DFT results

Formula  Space group  Case  experiment  Method  Remark  Result
LaIn2Sn  P4/mmm  at the lattice parameters of LaSnPb2  -  r2SCAN  -  elastic stiffness constant C44 23.59 GPa; Poisson's ratio νH in the Hill approximation 0.295; vL (polycrystal) 3.045 km/s; shear sound speed (polycrystalline) 1.643 km/s; θD^el 177.0 K
Hf3CrN4  Pm-3m  -  -  PBE  -  elastic stiffness constant C44 130.9 GPa; largest local spin magnetic moment μ_spin 2.773 μ_B; Poisson's ratio νH in the Hill approximation 0.239; vL (polycrystal) 6.259 km/s; shear sound speed (polycrystalline) 3.665 km/s; θD^el 539.3 K
MgLa6Ga  P4/mmm  -  -  PET-OMAD-S (machine-learned potential)  -  elastic stiffness constant C44 13.95 GPa
h-tungsten trioxide  P6/mmm  -  WO3 (phase not stated): Debye temperature = 380 K (1 to 55 K, calorimetric, heat capacity)  PET-OMAD-S (machine-learned potential)  -  elastic stiffness constant C44 56.90 GPa; Poisson's ratio νH in the Hill approximation 0.240; vL (polycrystal) 7.132 km/s; shear sound speed (polycrystalline) 4.170 km/s; θD^el 557.6 K
Ga3ScO6  R3  at the lattice parameters of Ga3AlO6  -  GFN1-xTB (tight binding)  -  elastic stiffness constant C44 22.37 GPa; Poisson's ratio νH in the Hill approximation 0.367; vL (polycrystal) 5.265 km/s; shear sound speed (polycrystalline) 2.411 km/s; θD^el 371.4 K
MnFePt6  Fm-3m  -  -  r2SCAN  -  elastic stiffness constant C44 112.7 GPa; largest local spin magnetic moment μ_spin 4.082 μ_B; Poisson's ratio νH in the Hill approximation 0.335; vL (polycrystal) 4.428 km/s; shear sound speed (polycrystalline) 2.208 km/s; θD^el 300.3 K
TiTaMoCo9  P4mm  -  -  EAM (force field)  -  elastic stiffness constant C44 102.0 GPa
Cd2HgS2Se  P3m1  -  -  MACE-MPA-0 (machine-learned potential)  -  elastic stiffness constant C44 11.25 GPa; Poisson's ratio νH in the Hill approximation 0.371; vL (polycrystal) 3.335 km/s; shear sound speed (polycrystalline) 1.509 km/s; θD^el 167.1 K
Au5CuSn6  P-3m1  -  -  PET-OMat-S (machine-learned potential)  -  elastic stiffness constant C44 23.62 GPa; Poisson's ratio νH in the Hill approximation 0.359; vL (polycrystal) 3.073 km/s; shear sound speed (polycrystalline) 1.443 km/s; θD^el 169.8 K
Mg2SnGeO6  R3  -  -  rigid-ion Morse (force field)  -  elastic stiffness constant C44 107.8 GPa
LuGaAl2O6  R3  -  -  SevenNet-l3i5 (machine-learned potential)  -  elastic stiffness constant C44 79.74 GPa; Poisson's ratio νH in the Hill approximation 0.297; vL (polycrystal) 6.813 km/s; shear sound speed (polycrystalline) 3.664 km/s; θD^el 561.9 K
fcc iron  Fm-3m  -  C44 = 77 GPa (fcc, 1428 K), ordered moment = 0.7 μB (fcc, for Fe, metastable fcc phase); Fe (Im-3m): Poisson's ratio = 0.29 (Armco iron), longitudinal speed of sound = 5.9 km/s (298 K), transverse speed of sound = 3.22 km/s (soft iron); Fe (phase not stated): Debye temperature = 467 K (calorimetric, approximate high-temperature limit)  PBE  not the ground state  elastic stiffness constant C44 182.0 GPa; largest local spin magnetic moment μ_spin 1.039 μ_B; Poisson's ratio νH in the Hill approximation 0.229; vL (polycrystal) 6.710 km/s; shear sound speed (polycrystalline) 3.979 km/s; θD^el 598.2 K
Al2AsBi  P-4m2  -  -  PBE+D3(BJ)  -  elastic stiffness constant C44 36.67 GPa; Poisson's ratio νH in the Hill approximation 0.275; vL (polycrystal) 4.286 km/s; shear sound speed (polycrystalline) 2.388 km/s; θD^el 263.5 K
GeSi2C3  P3m1  at the lattice parameters of PbSi2C3  -  MACE-MPA-0 (machine-learned potential)  -  elastic stiffness constant C44 94.65 GPa
In2NAs  P-4m2  -  -  PET-OMAD-S (machine-learned potential)  -  elastic stiffness constant C44 37.43 GPa; Poisson's ratio νH in the Hill approximation 0.310; empirical-model Hv 5.446 GPa; vL (polycrystal) 4.590 km/s; shear sound speed (polycrystalline) 2.406 km/s; θD^el 289.4 K
BaCaV2O6  P4/mmm  -  -  SevenNet-0 (machine-learned potential)  -  elastic stiffness constant C44 61.04 GPa
wurtzite gallium phosphide  P6_3mc  -  -  GFN1-xTB (tight binding)  -  elastic stiffness constant C44 31.52 GPa
Mn3Co4  R-3m  -  -  MEAM (force field)  -  elastic stiffness constant C44 54.05 GPa
MnVP2  P-3m1  -  -  MACE-MPA-0 (machine-learned potential)  -  elastic stiffness constant C44 203.5 GPa; Poisson's ratio νH in the Hill approximation 0.235; vL (polycrystal) 7.236 km/s; shear sound speed (polycrystalline) 4.258 km/s; θD^el 602.2 K
BaSnHf2O6  P4/mmm  -  -  MACE-MPA-0 (machine-learned potential)  -  elastic stiffness constant C44 57.01 GPa; Poisson's ratio νH in the Hill approximation 0.300; vL (polycrystal) 5.786 km/s; shear sound speed (polycrystalline) 3.093 km/s; θD^el 421.2 K
ordered In0.5Ga0.5Se  P6_3mc  -  -  PET-MAD-S 1.6+D3(BJ) (machine-learned potential)  -  elastic stiffness constant C44 8.88 GPa
WReS6  P4/m  -  -  MACE-MPA-0 (machine-learned potential)  -  elastic stiffness constant C44 7.92 GPa; Poisson's ratio νH in the Hill approximation 0.371
Ta  Im-3m  -  C44 = 82.5 GPa (single crystal, 293 K, adiabatic)  r2SCAN  -  elastic stiffness constant C44 73.11 GPa
InGaAlP3  P3m1  -  -  SevenNet-l3i5 (machine-learned potential)  -  elastic stiffness constant C44 30.88 GPa